DFT results

* additional zinc atom in the amorphous SnO2 matrix, q = +2 e, averaged over the simulation cells: r2SCAN (remark: a learned potential made the glass) Bader charge of Zn (at the start of migration) 1.33 e, net spin moment (at the start of migration) 0.0 μB, distance from Zn to its nearest atom (at the start of migration) 1.90 Å, strain energy of the glass (at the start of migration) 1.54 eV
* additional zinc atom in the amorphous Zr41Si11N48 matrix, seeded in the largest open-volume sites and relaxed, site-averaged: r2SCAN (remark: a learned potential made the glass) Bader charge of Zn (at the easiest hop's saddle) 0.02 e, Bader volume of Zn (at the easiest hop's saddle) 17.2 Å³, magnetic moment of Zn (at the easiest hop's saddle) 0 μB, distance from Zn to its nearest atom (at the easiest hop's saddle) 2.08 Å